First-principles data

We ran DFT-r2SCAN on ScTiSn [P4/nmm] and found that its formation energy per atom is -0.59 eV atom⁻¹.

We ran DFT-r2SCAN on LiCu7P16 [P1] (no spin) and found that its crystal density is 4.06 g/cm^3 and its cohesive energy (E<sub>coh</sub>) is 3.67 eV atom⁻¹.

We ran r²SCAN+rVV10 on RbCuMnTe2 [I-4m2] and found that its average volume per atom is 28.0 Å³ per atom.

We ran DFT-r2SCAN on a dilute V solute in Rh7Ir3 [C2/m] and found that its enthalpy of solution of V is -1.87 eV, its E<sub>sol</sub>(V) at the solubility limit is 0.16 eV and its ΔV per V atom is -0.9 Å^3.

When CsSnSe<sub>3</sub> [P-1] is calculated with G0W0@r²SCAN (with r²SCAN's spin-orbit coupling added), the smallest direct bandgap in single-shot GW (G₀W₀) with spin–orbit effects is 2.33 eV and the calculated energy difference between the lowest direct and fundamental quasiparticle gaps (G₀W₀ including spin–orbit coupling) is 0.10 eV.

We ran DFT-r2SCAN on K2VS2F [P-3m1] (remark: the magnetic order is undecided) and found that its maximum local magnetic moment is 1.80 Bohr magnetons, its saturation magnetic polarisation J<sub>s</sub> is 0.19 T and its energetic preference for ferromagnetism over the lowest-lying alternative ordering is 0.0 meV per magnetic atom.

We ran DFT-r2SCAN on the (112) surface plane of TaNb<sub>2</sub>B<sub>4</sub> [Immm] and found that its work function is 4.33 eV.

We ran DFT-PBEsol on Ta<sub>11</sub>Ru<sub>4</sub> [P4<sub>2</sub>/mnm] and found that its crystal density is 15.95 g/cm^3, its energy relative to competing phases is 20 meV atom⁻¹ and its Fermi-level density of states is 0.60 per eV per atom.